At the LDA on r2SCAN+rVV10 geometries level, an unsupported (101) nanosheet comprising 6 cationic layers of t-ZrO<sub>2</sub> (P42/nmc) (1 La replacing Zr plus 1 F replacing O per 45 Å² cell, dopants in the surface cation layer, no adsorbates, indices w.r.t. the 3.6 × 3.6 × 5.2 Å cell) (remark: the same calculation in r2SCAN+rVV10 missed its lab check) shows a segregation energy E<sub>seg</sub> relative to the centre of the film (negative if favourable) of -2.130 eV per La.

At the LDA on r2SCAN+rVV10 geometries level, a Pca2_1 HfO<sub>2</sub> (010) slab in vacuum (6 cation layers) (polar axis c, 2×1 cell, bare, doped with 2 La for Hf and 1 O vacancy per 53 Å² cell, dopants in the second cation layer at the face with the higher vacuum level before doping) (remark: the same calculation in r2SCAN+rVV10 missed its lab check; includes the doped film's leaving its phase with the dopants in the middle) shows a segregation energy E<sub>seg</sub> relative to the centre of the film (negative if favourable) of -0.133 eV per La.